formula	method	remark	Mo-Br distance in the transition state (breaking bond) [Å]	magnitude of the transition state's imaginary frequency (rigid slab) [cm-1]	net Bader charge on the adsorbate in the transition state [e]	zero-point correction to the forward barrier [eV]
MoOBr$_{4}$(ads) → MoOBr$_{3}$(ads) + Br(ads) on tetragonal MoSi$_{2}$(110) (Mo/Si termination)	rev-vdW-DF2	the barrier may be too low, as DFT didn't follow the whole path	3.73	40	-1.30	0.00